| formula | symmetry | system | method | remark | result |
|---|---|---|---|---|---|
| antiperovskite Sc$_{3}$BIn | - | - | WC | - | theoretical E$_{gap}$ 0.00 eV |
| tetragonal Al$_{6}$CuAg | P4/mmm, no. 123 | - | OFR2 | - | near-Fermi-level density of states (DOS, window half-width ≈ 0.2 eV) 0.357 states/eV per atom |
| cubic AgTeF$_{6}$ | Fm$\bar{3}$m, no. 225 | - | PBEsol | - | lowest zone-center optical phonon frequency (negative if imaginary) 35.79 1/cm |
| tetragonal ZnKRbO$_{2}$ | I4mm, no. 107 | - | HSE06 | - | average volume per atom 22.2 A^3/atom |
| TaNi2 | Cmmm | on the lattice of TaRh2 | PET-OMat-S (machine-learned potential) | without LO-TO splitting | highest optical phonon frequency at Γ 145 1/cm |
| trigonal Cd$_{5}$MgS$_{6}$ | P3m1, no. 156 | - | TM | - | theoretical min. direct gap 1.471 eV |
| tetragonal Co$_{3}$TaTi$_{4}$ | P4/mmm, no. 123 | - | PBEsol | - | bulk modulus K 185 GPa |
| monoclinic MgO$_{4}$ | P2/m, no. 10 | - | rVV10 | - | theoretical E$_{gap}$ 0.00 eV |
| orthorhombic MoLaN$_{3}$ | Pmc2$_{1}$, no. 26 | - | LAK | - | average volume per atom 14.9 A^3/atom |
| tetragonal Au$_{2}$RuZr | P4/mmm, no. 123 | - | AM05 | - | average volume per atom 16.4 A^3/atom |
| tetragonal AlCs$_{2}$H$_{5}$ | P4/mmm, no. 123 | - | PBEsol | - | static dielectric constant κ 8.9 |
| rhombohedral GaAl$_{4}$N$_{5}$ | R$\bar{3}$m, no. 166 | - | HSE06 | - | bulk modulus K 275 GPa |